Calculated properties

We ran r2SCAN ΔSCF on r2SCAN+rVV10 geometries on a surface Y atom (bonded to 5 O, and to Cl of the adsorbate; 1.1 Å below the adsorbate-free surface's top heavy atom) beside reacted MoO2Cl2 (split into ClMoO2 (on O and Y) and Cl (on Y)) on pristine bixbyite-type Y<sub>2</sub>O<sub>3</sub>(111) (adsorption density 0.52 nm⁻²) (remark: its lab check passed, but had no case like this; its calibration, in a metal, may not carry over; other products may be lower; less sure for a transition metal in a compound) and found that its core-level Y 3d5/2 binding energy (from the vacuum level of the adsorbate-free surface, calibrated to one measured line) is 161.51 eV.